First-principles data

Q: What does r²SCAN+rVV10 give for Rh3SbTe2(3 1 0) in Cmcm, #63?
A: The work function φ is 4.76 eV.

Task: estimate the DFT (r2SCAN) result for Nb4CS4(1 1 0) in I4/mcm, #140.
Answer: work function φ 5.53 eV

Q: What does DFT (r2SCAN) give for Ni2Co5(3 1 -1) in C2/m, #12?
A: The work function φ is 5.00 eV.

Task: estimate the r²SCAN+rVV10 result for Ag2Th5Sb(1 0 2) in I4/mcm, #140.
Answer: work function φ 3.36 eV